{"compound": "aluminum–magnesium alloy (Mg content: 0.24%, grain size: 60 nm, boundary type: Σ5(310))", "method": "DFT-PBE", "segregation energy (E_segr) [eV]": -0.493}
{"compound": "DyPtAs", "space_group": "P63/mmc", "system": "(0001) surface", "method": "RPBE", "DFT (RPBE) adsorption energy for N* [eV]": -0.14}
{"compound": "anduoite (RuAs2)", "method": "DFT-r2SCAN", "magnetic moment per atom [μB/atom]": 0.00}
{"compound": "Pt3Al", "space_group": "Pm-3m, #221", "method": "DFT-PBE", "average volume per atom [Å3/atom]": 15.1}
{"compound": "CuInSe2 grown at 500 °C (anion share 1, Cu share 1) with Cd at a doping level of 10^18.5 cm⁻³", "method": "VASP (PBEsol)", "log10 of the hole concentration in cm⁻³": 20.80, "base-10 logarithm of the compensating charge per cubic centimeter": 19.13, "supersaturation Δμ [eV]": -0.464}
{"compound": "sodium-doped Cu2O with a dopant concentration of 10^18 cm⁻³, annealed at 400 °C after growth at 900 °C, an anion share of 0.2 and a hydrogen partial pressure of 10^−2 bar", "method": "HSE06 defect energies with PBEsol corrections", "remark": "hydrogen from H2 or its compound with the anion, whichever gives it the lower chemical potential", "acceptor ionization energy E_A [eV]": 0.145}
{"compound": "CsAs4O6Cl", "space_group": "P6/mmm, #191", "system": "(0001) surface plane", "method": "band alignment in G0W0 (on r2SCAN's bands)", "ionization energy (G0W0) [eV]": 8.00, "G0W0 electron affinity of the most stable surface [eV]": 2.31}
{"compound": "Ga2TeSe", "space_group": "P-3m1, #164", "method": "vdW-DF-cx", "ρ_calc [g/cm3]": 5.27, "decomposition energy (negative if stable) [meV per atom]": 30}
{"compound": "cubic GaN, doped with 10^16 cm⁻³ Mg, grown at 850 °C with anion share 0.9 and 10^0 bar of hydrogen, annealed at 590 °C", "method": "HSE (33% exact exchange)", "remark": "hydrogen from H2 or its compound with the anion, whichever gives it the lower chemical potential", "acceptor ionization energy E_A [eV]": 0.351}
{"compound": "GaAs (dopant: Be, doping density: 10^18.8/cm³, growth: 400 °C at anion share 0.6)", "method": "VASP (PBEsol with hybrid band edges)", "log10 of the hole concentration in cm⁻³": 18.80, "supersaturation Δμ [eV]": -0.0874}
{"compound": "NbTe2I2", "space_group": "C2/m, #12", "method": "vdW-DF-cx", "average volume per atom [Å3/atom]": 31.8}
{"compound": "SD-Li2PO2N", "method": "DD-r2SCANH", "excess of the smallest direct bandgap over the fundamental bandgap at the DD-r2SCANH level [eV]": 0.03}
{"compound": "LaAl4", "space_group": "I4/mmm, #139", "method": "DFT-r2SCAN", "average volume per atom [Å3/atom]": 21.2}
{"compound": "Lu2Se3", "space_group": "Fddd, #70", "method": "r2SCAN+rVV10", "formation enthalpy [eV per atom]": -2.10}
{"compound": "LiTl2InCl6", "space_group": "Fm-3m, #225", "method": "DFT-HSE06", "calculated energy band gap [eV]": 4.37}
{"compound": "structure with chemical formula SnHClBr(CH3)", "method": "VASP (PBE-TS)", "crystal lattice energy [kJ/mol]": 70.0, "molar volume V_m [cm³/mol]": 86.4}
{"compound": "KTlF2", "space_group": "P21/c, #14", "method": "r2SCAN+rVV10", "formation enthalpy [eV per atom]": -2.40}
{"compound": "AcRh", "space_group": "Cmcm", "method": "DFT-PBE", "calculated energy band gap [eV]": 0.00}
{"compound": "Cs3CdCl5", "space_group": "I4/mcm, #140", "method": "r2SCAN+rVV10", "magnetic moment per atom [μB/atom]": 0.00}
{"compound": "NaAuF6", "space_group": "R-3, #148", "method": "DFT-r2SCAN", "self-trapping energy of the hole polaron [eV]": 0.59, "hole polaron level above the VBM [eV]": 1.37}
{"compound": "cubic BaSnO3", "space_group": "Pm-3m, #221", "system": "start: r²SCAN", "method": "GW (G0W0@r2SCAN)", "calculated energy band gap [eV]": 2.97, "experiment": "band gap = 3.1 eV (perovskite)"}
{"compound": "LiSr2Cu3Se4", "space_group": "Pmn21", "method": "r2SCAN+rVV10", "ρ_calc [g/cm3]": 5.62, "decomposition energy (negative if stable) [meV per atom]": 52, "atomization energy per atom [eV per atom]": 4.06}
{"compound": "CsSrI3", "space_group": "Pm-3m, #221", "method": "r2SCAN+rVV10", "average volume per atom [Å3/atom]": 51.4}
{"compound": "CsBCl4", "space_group": "Pnma, #62", "method": "r2SCAN+rVV10", "self-trapping energy of the hole polaron [eV]": 1.09, "hole polaron level above the VBM [eV]": 2.82}